Compound & Symmetry & System & Method & Valence band maximum below the vacuum level [eV] \\
\hline
orthorhombic Mg2OSe(1 0 0) surface & Pmmn & outermost layer Mg2OSe, subsurface Mg2OSe, from the bulk band edges & HSE06 hybrid DFT & 5.5 \\
high-temperature germanium diselenide(0 1 1) surface & - & outermost layer 2 Se, subsurface Se, Se, Ge and 2 Ge, from the bulk band edges & HSE06 hybrid DFT & 6.3 \\
cubic Cd3BeSe4(2 1 0) surface & P-43m & outermost layer Se, subsurface CdBe, from the bulk band edges & r²SCAN+rVV10 & 6.6 \\
LaMoO4F & C2/m & (110) surface, ending in F over O, from the bulk band edges & r2SCAN meta-GGA & 8.8 \\
monoclinic CrSnO4(1 1 -1) surface & P21/c & outermost layer O, subsurface O and Cr2Sn2O4, from the bulk band edges & HSE06 hybrid DFT & 7.1 \\
triclinic BaSrLaBiO6(0 0 1) surface & P-1 & outermost layer O, subsurface O and LaBi, from the bulk band edges & r2SCAN meta-GGA & 5.2 \\
tetragonal Sr4Ti3IrO12(1 0 0) surface & P4/m & outermost layer 2 O, subsurface Sr2TiIrO2, from the bulk band edges & r2SCAN meta-GGA & 5.2 \\
CaCO3 & P-1 & (10-1) surface, ending in 2 O over C, from the bulk band edges & r2SCAN meta-GGA & 6.7 \\
monoclinic Sr2CdWO6(0 0 1) surface & - & outermost layer half a plane of Sr, subsurface O, from the bulk band edges & HSE06 hybrid DFT & 4.9 \\
orthorhombic MgCd2S3(1 1 0) surface & Cmc21 & outermost layer MgCdS2, subsurface Cd2S2, from the bulk band edges & HSE06 hybrid DFT & 6.9 \\
Bi3NbO7 & P-1 & (001) surface, ending in half a plane of Bi over O, from the bulk band edges & HSE06 hybrid DFT & 7.2 \\
monoclinic TiVO4(0 0 1) surface & C2/m & outermost layer O, subsurface O and Ti, from the bulk band edges & r²SCAN+U & 5.8 \\